Computed values

Within r2SCAN+D3(BJ)-ATM, the neutral H interstitial (H_i) in Ta14WMo [P4/mmm] (32-atom host supercell, chemical potentials taken from the elemental phases) (remark: doubtful: it includes the strain energy of another functional's geometry) is found to have an E_f of -0.5 eV.

A neutral vacancy on the Ta sublattice (V_Ta) in Ta2WGe3Si3 [C2] (27-atom host supercell, chemical potentials taken from the elemental phases) was studied in HSE06 hybrid DFT (remark: doubtful: it includes the strain energy of another functional's geometry), where its E_f equals 2.8 eV.

Within r2SCAN meta-GGA, a neutral O vacancy (next to 2 Ge and 1 Si) in GeSiO4 [I41md] (48-atom cell, from the pure elements) is found to have an E_f of 5.4 eV.

Within PET-MAD-S 1.6 (machine-learned potential), a neutral vacancy on the In sublattice (V_In) (site 4 of 5) in In5GaAs3Sb3 [Cm] (36-atom host supercell, chemical potentials taken from the elemental phases) is found to have an E_f of 3.0 eV.

A neutral Ga-on-Sb antisite defect (Ga_Sb) (site 1 of 4) in GaAl5Sb6 [Pmm2] (48-atom host supercell, chemical potentials taken from the elemental phases) was studied in MACE-MPA-0 (machine-learned potential), where its E_f equals 1.2 eV.

A neutral vacancy on the In sublattice (V_In) in K2NaInSb2 [Cmce] (24-atom host supercell, chemical potentials taken from the elemental phases) was studied in DFT (PBEsol), where its E_f equals 2.8 eV.

Within DFT (PBEsol), a neutral vacancy on the S sublattice (V_S) (site 3 of 6) in Cd5Zn2S6Se [R3m] (42-atom host supercell, chemical potentials taken from the elemental phases) is found to have an E_f of 2.6 eV.

Within HSE06 hybrid DFT, a neutral vacancy on the P sublattice (V_P) (site 2 of 3) in InAl4P5 [I-4m2] (50-atom host supercell, chemical potentials taken from the elemental phases) (remark: doubtful: it includes the strain energy of another functional's geometry) is found to have an E_f of 4.8 eV.

Within r2SCAN meta-GGA, a neutral Te vacancy in Cd4S3Te [P-4m2] (32-atom cell, from the pure elements) is found to have an E_f of 2.7 eV.

Within r2SCAN+D3(BJ)-ATM, a neutral vacancy on the P sublattice (V_P) (site 1 of 4) in In6NP4As [P3m1] (36-atom host supercell, chemical potentials taken from the elemental phases) (remark: doubtful) is found to have an E_f of 2.8 eV.

A neutral Cu vacancy in Ti3Cu [Pm-3n] (32-atom cell, Ti-rich) was studied in r2SCAN+rVV10 (remark: doubtful: it includes the strain energy of another functional's geometry), where its E_f equals 2.8 eV.

A neutral Sn-on-Br antisite (2-fold site) in SnBr2 [P63/m] (36-atom cell, Sn-rich) was studied in r2SCAN meta-GGA (remark: doubtful: it includes the strain energy of another functional's geometry), where its E_f equals 2.2 eV.

A neutral Pt vacancy (site 4 of 4) in Sc2MnPt9 [P4/mmm] (24-atom cell, from the pure elements) was studied in DFT-LDA (remark: doubtful: it includes the strain energy of another functional's geometry), where its E_f equals 2.3 eV.

Within r2SCAN meta-GGA, a neutral Mn-on-N antisite defect (Mn_N) in Mn6N [C2/m] (28-site supercell, μ_Mn at the Mn-rich limit) (remark: doubtful) is found to have an E_f of 6.1 eV.

A neutral Ni-on-Fe antisite defect (Ni_Fe) (next to 4 B, 1 Co, 3 Fe and 7 Ni) in Fe4CoNi3B4 [Amm2] (36-atom host supercell, chemical potentials taken from the elemental phases) was studied in HSE06 hybrid DFT (remark: doubtful: it includes the strain energy of another functional's geometry), where its E_f equals -0.4 eV.

Within HSE06 hybrid DFT, a neutral Ge-on-Ca antisite defect (Ge_Ca) in Ca3Ru4Ge4 [I-43m] (44-atom host supercell, chemical potentials taken from the elemental phases) (remark: doubtful: it includes the strain energy of another functional's geometry) is found to have an E_f of 2.5 eV.